tetragonal intermetallic MgScPd₆ (P4/mmm, No. 123) by MS1 -> electronic density of states near the Fermi level (within about 0.4 eV) 0.838 states/eV per atom
monoclinic zirconium sulfide (ZrS₂) (C2/m, No. 12), neutral V_S defect (site 2 of 3), S-rich limit, 36-atom supercell by r²SCAN-L (remark: doubtful: it includes the strain energy of another functional's geometry) -> defect formation enthalpy ΔHf 3.33 eV
monoclinic cesium silver sulfide (CsAgS₃) (C2/c, No. 15) by GGA-PBEsol -> CBM effective mass 0.41 m₀
orthorhombic Al₃InPAsSb₂ (Amm2, No. 38) by r²SCAN -> density ρ 4.246 g/cm³, mean NN distance 2.533 angstrom, lattice parameter a 4.233 angstrom, b-axis lattice constant 8.420 angstrom, unit-cell edge length c 11.96 angstrom, average distance between Al and its 4 nearest neighbours 2.563 angstrom
intermetallic Li₂CuSn₂, (001)-oriented film, about 10 Å thick, with zinc in place of the outermost lithium by HSE06 -> computed band-gap energy 0.00 eV
monoclinic SiWO₅ (C2/c, No. 15), Ga_Si defect, 1 in every 4 substituted by GGA-PBEsol -> total spin magnetic moment of the cell 0.976 Bohr magnetons, max. atomic spin moment ms 0.082 Bohr magnetons
tetragonal intermetallic Y₂PdAg (P4/mmm, No. 123), (110)-oriented surface, 5.0 Å slab by HISS -> computed band-gap energy 0.00 eV
tetragonal intermetallic NbPd₈ (I4/mmm, No. 139) by GGA-PBEsol -> bulk modulus B0 212 GPa
NbCuSe2 (P63mc), (11-20) surface, 7.0 Å film by BEEF-vdW -> electronic density of states near the Fermi level (within about 0.2 eV) 0.249 states/eV per atom
orthorhombic ordered Cs₀.₇₅Na₀.₂₅Te (Immm, No. 71) by PET-MAD-S 1.6 (machine-learned potential) -> heat of formation -1.00 eV atom⁻¹
Mg2LaPd2 (I4/mmm) by GGA-PBEsol -> stiffness matrix element C33 118.8 GPa, stiffness matrix element C44 15.08 GPa, polycrystalline Poisson's ratio ν (Hill average) 0.383, longitudinal wave velocity of the polycrystalline aggregate 4.001 km s⁻¹, aggregate shear-wave velocity VS 1.740 km s⁻¹, elastic Debye temperature θD 212.2 K
orthorhombic lead tin sulfide (PbSnS₂) (Pmmn, No. 59), (100)-oriented surface, 8.2 Å slab by WC -> ionisation energy 4.51 eV
rhombohedral barium hafnium sulfide (BaHf₄S₈) (R-3m, No. 166), neutral Arᵢ defect, 26 atoms per supercell, pure elements as reference by MS-PBEl (remark: doubtful: it includes the strain energy of another functional's geometry) -> defect formation enthalpy ΔHf 0.81 eV
Ir2PdGa3 (P4/mmm), (101) surface, 14.0 Å film by GGA-PBEsol -> electronic density of states near the Fermi level (within about 0.2 eV) 0.370 states/eV per atom
TmPd2Sn (Fm-3m) by PBEsol+SOC -> electronic density of states near the Fermi level (within about 0.2 eV) 2.484 states/eV per atom, max. atomic spin moment ms 1.271 Bohr magnetons, maximum magnitude of the site-projected orbital moment 2.469 Bohr magnetons
rhombohedral potassium lithium thallium antimonide (KLiTlSb) (R3m, No. 160), (11-20)-oriented surface, 9.4 Å slab by LDA -> E_vac − E_CBM 3.19 eV
monoclinic cadmium zinc selenide (CdZn₂Se₃) (Cc, No. 9) by GW (G0W0@r²SCAN) -> computed band-gap energy 2.15 eV
rhombohedral calcium nickel oxide (CaNi₄O₈) (R-3m, No. 166) by HSE06 -> max. atomic spin moment ms 1.728 Bohr magnetons
triclinic intermetallic La₃Ag₃In (P-1, No. 2), Au_Ag defect (next to 1 Ag, 1 In and 7 La), 1 in every 12 substituted by r²SCAN -> electronic density of states near the Fermi level (within about 0.4 eV) 0.987 states/eV per atom
cubic barium tantalum ruthenium oxide (Ba₂TaRuO₆) (Fm-3m, No. 225), Sb_Ta defect, 1 in every 4 substituted by AM05 -> electronic density of states near the Fermi level (within about 0.4 eV) 0.393 states/eV per atom, DOS spin polarization near EF -41.76 %, total spin magnetic moment of the cell 4.326 Bohr magnetons, max. atomic spin moment ms 0.842 Bohr magnetons
orthorhombic intermetallic Mg₄La₂AuAg (Amm2, No. 38) by HSE12s -> electronic density of states near the Fermi level (within about 0.4 eV) 0.532 states/eV per atom
tetragonal intermetallic TiTa₃Co₈ (P-4m2, No. 115) by GGA-PBEsol -> electronic density of states near the Fermi level (within about 0.4 eV) 1.399 states/eV per atom, DOS spin polarization near EF -11.29 %, max. atomic spin moment ms 0.349 Bohr magnetons
intermetallic AgAuCuSn, (010)-oriented film, ~9 Å thick, indexed on the ordered crystal's axes, outermost Ag replaced by Pd by r²SCAN (remark: doubtful) -> electronic density of states near the Fermi level (within about 0.2 eV) 0.348 states/eV per atom
intermetallic CrPd₃Cu₃, (0001)-oriented film, approximately 11 Å thick, indexed in the unit cell of the ordered structure by HISS (remark: not the ground state) -> workfunction 4.82 eV